Simulation summary

Formula, Symmetry, Method, Remark, Formation energy [eV per atom]
Ba₂MgS₃, Immm, MACE-MPA-0 (machine-learned potential), -, -1.70
Pd₄Cu₂InSn, Cmmm, mBEEF, -, -0.47
HgBi₂F₈, C2/m, DFT (PBEsol), -, -2.12
ordered Cd₀.₂Zn₀.₈S₀.₄Te₀.₆, Cm, r²SCAN+rVV10, -, -0.68
Mg₉InAl₂, P4/mmm, DFT (PBEsol), -, -0.03
Ga5N2As2Sb, R3m, r²SCAN+SOC, doubtful: it includes the strain energy of another functional's geometry, -0.07
Ni₄MnGe₃, Im3̄m, PET-OMat-S (machine-learned potential), not the ground state, -0.15
TiPtNiZn, I-4m2, MACE-MPA-0 (machine-learned potential), -, -0.65